With r2SCAN-D4//ωB97X-D3(BJ), we obtain for the reactant complex of the gas-phase reaction C6H5NH2 + Si(OH)(OSiH3)3 → H2O + Si(OSiH3)3(NHC6H5) (singlet; second reactant: a molecular model of a lone silanol; surface modeled: silica) (remark: not checked against measurements) an enthalpy relative to the separated reactants at 298 K of -28.2 kJ mol⁻¹.
With ωB97M-V//ωB97X-D3(BJ), we obtain for the pre-reaction complex of the gas-phase protolysis AlF3 + H2O2 → Al(OOH)F2 + HF (spin multiplicity 1) (remark: not checked against measurements) an enthalpy relative to the separated reactants at 298 K of -116.8 kJ mol⁻¹.
With r2SCAN-D4//ωB97X-D3(BJ), we obtain for an intermediate of the gas-phase oxidative addition Ru(acac)2(CO) + SiH4 → RuH(SiH3)(acac)2(CO) (singlet, with both the old and the new bonds; acac: acetylacetonate) (remark: not checked against measurements) an enthalpy relative to the separated reactants at 298 K of -87.3 kJ mol⁻¹.
Calculations on the reactant complex of the gas-phase ligand exchange Sn(N(CH3)2)4 + AlH3 → SnH(N(CH3)2)3 + AlH2(N(CH3)2) (singlet) with r2SCAN-D4//ωB97X-D3(BJ) (remark: not checked against measurements) yield an enthalpy relative to the separated reactants at 298 K of -149.8 kJ mol⁻¹.
With ωB97M-V//ωB97X-D3(BJ), we obtain for the reactant complex of the gas-phase reaction MoOF4 + Si(NH2)4 → MoO(NH2)F3 + SiF(NH2)3 (singlet; second reactant: a molecular model of an amino group; surface modeled: silicon nitride) (remark: not checked against measurements) an enthalpy relative to the separated reactants at 298 K of -99.0 kJ mol⁻¹.
Calculations on the gas-phase adduct of Ru(CH2CHCHCH2)(CO)2 with HI preceding oxidative addition to form RuH(CH2CHCHCH2)I(CO)2 (spin multiplicity 1) with PW6B95-D3(BJ)//ωB97X-D3(BJ) (remark: not checked against measurements) yield an enthalpy relative to the separated reactants at 298 K of -60.3 kJ mol⁻¹.
With PBE0-D3(BJ)//ωB97X-D3(BJ), we obtain for the reactant complex of the gas-phase abstraction Pt(MeCp)(CH3)3 + NH2 → Pt(cyclo[C(CH2)CHCHCHCH])(CH3)3 + NH3 (in the doublet electronic state) (remark: not checked against measurements) an enthalpy relative to the separated reactants at 298 K of -11.1 kJ mol⁻¹.
Calculations on the exit-channel complex of the gas-phase WF6 + HOSiH2OSiH2OH → W(OSiH2OSiH2OH)F5 + HF reaction (singlet; path: proton relay through the neighboring OH; second reactant: a molecular model of a pair of neighbouring silanols; surface modeled: silica) with r2SCAN-D4//ωB97X-D3(BJ) (remark: not checked against measurements) yield an enthalpy relative to the separated reactants at 298 K of -49.0 kJ mol⁻¹.
With PBE0-D3(BJ)//ωB97X-D3(BJ), we obtain for the product complex of the gas-phase ligand exchange Al(CH3CH(CH3)O)(CH3)2 + Zn(C2H5)2 → Al(C2H5)(CH3)2 + Zn(CH3CH(CH3)O)(C2H5) (spin multiplicity 1) (remark: not checked against measurements) an enthalpy relative to the separated reactants at 298 K of -90.0 kJ mol⁻¹.
With r2SCAN-D4//ωB97X-D3(BJ), we obtain for the product-side complex on the gas-phase ligand-exchange pathway from Nb(CH3)3Cl2 + AlCl3 to Nb(CH3)2Cl3 + Al(CH3)Cl2 (spin multiplicity 1) (remark: not checked against measurements) an enthalpy relative to the separated reactants at 298 K of -62.4 kJ mol⁻¹.
With PW6B95-D3(BJ)//ωB97X-D3(BJ), we obtain for the reactant complex of the gas-phase abstraction Cu(iPr-amd) + CH3 → Cu(CH3CH(CH2)NC(CH3)NCH(CH3)CH3) + CH4 (doublet; iPr-amd: N,N'-diisopropylacetamidinate) (remark: not checked against measurements) an enthalpy relative to the separated reactants at 298 K of -162.7 kJ mol⁻¹.
With PW6B95-D3(BJ)//ωB97X-D3(BJ), we obtain for the entrance complex for the Al(CH3)2 + CH4 abstraction channel of the gas-phase AlH(CH3)2 + CH3 reaction (in the doublet electronic state) (remark: not checked against measurements) an enthalpy relative to the separated reactants at 298 K of -29.2 kJ mol⁻¹.